Computed values

PET-OMat-S (machine-learned potential) run on orthorhombic Sc2Mo2Cr7Co [Cmm2], dopants on nearby sites finished: energy of the pair relative to the two isolated defects = -0.047 eV
PET-MAD-S 1.6 (machine-learned potential) run on monoclinic Sr9LaPd4In2 [C2/m], dopants far apart finished: energy of the pair relative to the two isolated defects = 0.038 eV
DFT-LDA run on monoclinic Ga2Al4P5Se [Cm], dopants far apart (remark: doubtful: it includes the strain energy of another functional's geometry) finished: energy of the pair relative to the two isolated defects = 0.133 eV
HSE06 hybrid DFT run on triclinic Ba4BO7 [P1], dopants on nearby sites (remark: doubtful: it includes the strain energy of another functional's geometry) finished: energy of the pair relative to the two isolated defects = 5.018 eV